DFT results

According to DD-PBE0 on r²SCAN geometries, an extra Sc atom in hydrogenated amorphous silicon nitride (SiN:H) with 20% H (Fermi level at mid-gap) (remark: not checked against measurements; the glass is a bond-switching model; the guest binds to a flaw of the glass in some cells) has a preferred charge state of 1 e.
At the LAK on r²SCAN geometries level, 4H-SiC (P63mc) with V on 2.78% of the Si sites (1.3×10²¹ cm⁻³) (periodic array of neutral dopants, site beside 4 C (quasi-cubic), at the undoped r2SCAN lattice, site symmetry m, no spin-orbit coupling) (remark: not checked against measurements; another form is close in energy, and other methods may prefer it) shows a calculated mean energy of the lowest majority-spin V d gap level relative to the VBM of 1.15 eV, a calculated bottom of the lowest majority-spin V d level in the gap (above the valence band edge) of 1.07 eV, a calculated upper edge of the lowest majority-spin V d gap state, relative to the VBM of 1.22 eV, a lowest majority-spin V-d gap level occupancy of 100 % and a share on V of the lowest majority-spin V d level in the gap of 82 %.
At the r²SCAN level, the phosphorus–hydrogen complex (P<sub>C</sub>–H<sub>i</sub>) in 4H-carborundum (on the quasi-cubic site of C, net spin 1 μB at charge +1 and 0 μB at charge 0, in a metastable form at charge +1) (remark: one charge is never the lowest (negative U); this method missed its lab check) shows a charge-state transition level (0/+) referenced to the VBM of 0.09 eV and a charge-state transition level (0/+) under the CBM of 2.52 eV.
At the harmonic transition-state theory on RPBE//rev-vdW-DF2 level, SiH<sub>3</sub>N(CH<sub>3</sub>)<sub>2</sub>* → N(CH<sub>3</sub>)<sub>2</sub>* + SiH<sub>3</sub>* on acac-precovered (1.9 nm⁻²) Ni/Si-terminated NiSi(111) (1.54 nm² cell, acac: acetylacetonate) (remark: an adsorbed state may be short-lived; no saddle, and the path may rise further; may be too fast, as any rise to the separated fragments isn't counted; the reactant is unbound in this method, so this means little) shows a log10 k<sub>f</sub>(200 °C) in s⁻¹ of 3.8, a log10 k<sub>f</sub>(300 °C) in s⁻¹ of 5.0 and a log10 k<sub>f</sub>(400 °C) in s⁻¹ of 5.8.
At the LAK on r²SCAN geometries level, an O atom (bonded to 2 In and 1 Ga; to 2 In, 1 Ga and 1 Zn without the defect; 3.37 Å from the defect) at interstitial H (charge -1; as H on metal; nearest metals In at 1.8 Å, In at 2.2 Å, Ga at 2.7 Å, Zn at 2.8 Å and Ga at 2.9 Å) in a-InGaZnO (In:Ga:Zn = 2:1:2) (remark: such values missed their lab check; a learned potential made the glass; usually not the lowest form at this charge) shows a ¹⁷O NMR quadrupolar coupling parameter C_Q of 2.38 MHz.
According to LAK on r²SCAN geometries, a Zn atom (bonded to 4 O; to 5 O without the defect; 2.55 Å from the defect) at an O vacancy holding one H (charge +1; as H on metal; the missing O was bonded to 2 In and 2 Zn; nearest metals Zn at 1.9 Å, In at 2.1 Å, Zn at 2.6 Å, In at 3.0 Å and In at 3.6 Å) in a-In-Zn-O (cation ratio In:Zn = 1:1) (remark: such values missed their lab check; a learned potential made the glass) has a ⁶⁷Zn NMR quadrupolar coupling parameter C_Q of 20.6 MHz.
At the r²SCAN+rVV10 level, the ligand transfer F* + Hacac → acac* + HF, which hands acac to the added Ga atom (originally bonded to 6 F) on GaF3(01-12) with one added GaF3 unit (2.01 nm² cell) (remark: not checked against measurements) shows an adsorption energy before reaction (negative if bound) of -2.25 eV, a reaction energy before product desorption, relative to the separated reactants of -0.94 eV and an energy of the separated products relative to the separated reactants, in the most stable surface configuration found of -0.90 eV.
According to TASK, an O vacancy with added 2 H near the interface of orthorhombic HfO2(100) on amorphous SiO2 (0.3 Å into the orthorhombic HfO2 from interface 1) (remark: one site in one model; the passivant doesn't stay bonded at the defect; includes a wider rearrangement of the stack; its depth differs with its charge; the same calculation in HSE06 missed its lab check) has a trap level E<sub>t</sub>(+4/+2) referenced to E<sub>V</sub> of orthorhombic HfO<sub>2</sub> of 2.38 eV.
According to HSE06 on r²SCAN geometries, the recoil ejection of Ge from the surface of bare (110) surface of rutile GeO<sub>2</sub> (kick along the outward normal to the Ge atom, which has 5 Ge-O bonds to the surface and lies 1.48 Å below the highest atom, 1.07 nm² cell at 0 K) (remark: not checked against measurements) has a neutral Ge removal energy at frozen geometry of 15.85 eV.
At the r²SCAN-D4//rev-vdW-DF2 level, the sublimation 1/2 Li2(C10H18N3)2(s) → LiC10H18N3(g) (C10H18N3 has SMILES CN(C)Cc1ccc(CN(C)C)[n-]1) (molecular crystal, space group P21/c, 4 formula units per primitive cell) (remark: the same calculation in rev-vdW-DF2 missed its lab check on differences between like compounds) shows a sublimation energy at 0 K without ZPE of 193.5 kJ/mol and a sublimation enthalpy at 298 K, estimated as the static lattice energy magnitude minus 2RT of 188.6 kJ/mol.
According to HSE06-D3(BJ)//r²SCAN+rVV10, the etch step (*Ge)2(*GeI)GeI + Cl2(g) → (*Ge)2GeICl + *GeICl (Cl2 breaking the Ge-Ge dimer bond) on germanium (100)-(2×1) with a single iodine on each dimer atom (1.28 nm² cell) (remark: not checked against measurements) has an adsorption energy before reaction (negative if bound) of -0.26 eV, a reaction energy from the separated reactants to the product of -0.39 eV and an energy of reaction at the most stable site found, referenced to the separated reactants of -0.78 eV.
According to harmonic transition-state theory on rev-vdW-DF2, the reaction of adsorbed Ta(CH<sub>3</sub>O)(NH<sub>2</sub>) with adsorbed H to form adsorbed Ta(NH<sub>2</sub>) and CH<sub>3</sub>OH on the N-terminated (10-11) surface of ε-TaN (remark: this method missed its lab check on barriers; the saddle is only one stage's, and another may be higher; DFT didn't follow the whole path) has a log10 of the forward rate constant in s⁻¹ at 200 °C, per site at unit coverages of -19.5, a log10 of the forward rate constant in s⁻¹ at 300 °C, per site at unit coverages of -13.8, a log10 of the forward rate constant in s⁻¹ at 400 °C, per site at unit coverages of -9.8 and a log₁₀(k_−1/s⁻¹), reverse step, per site with θ = 1 for each reacting adsorbate, T = 300 °C of 4.9.